Simulation summary

compound, symmetry, case, theory, remark, result
AlMoN2Ta2, "P4/nmm, No. 129", "neutral N vacancy (VN) (next to 1 Al and 5 Ta), 48-atom simulation cell", PBEsol, -, DOS near E_F (about ±0.4 eV) 0.348 states/eV per atom
Hf2Zn, "I4/mmm, No. 139", "(100) face, 9.6 Å thick film", r2SCAN+SOC, doubtful: it includes the strain energy of another functional's geometry, surface energy γ 2.1 J/m^2